compound	case	functional	remark	lower limit of log10 of the uptake rate on CoSi₂(111) over that on SiO₂ at 250 °C	lower limit of log10 of the uptake rate on CoSi₂(111) over that on SiO₂ at 350 °C	upper limit of log10 of the uptake rate on CoSi₂(111) over that on SiO₂ at 250 °C	upper limit of log10 of the uptake rate on CoSi₂(111) over that on SiO₂ at 350 °C
bare CoSi2(111), ending in a Si-Co-Si trilayer versus amorphous SiO2 with 4.1 OH per nm²	initial uptake of tricarbonyl(trimethylenemethane)ruthenium with no inhibitor, precursor pressure at the surface 10 Pa	transition-state theory on optB88-vdW//r2SCAN+rVV10 (no better than guessing on published processes)	r2SCAN+rVV10 missed its lab check on sticking probabilities; first steps on ideal surfaces, not a film's selectivity; one patch of a glass that a learned potential made; the limits are for a further step that takes 1 s or no time; the reference surface relaxed to a lower form; the slab has a lower form; this approach missed its lab check on selectivity; uptake on CoSi2(111) may be too high	4.7	3.7	6.9	8.7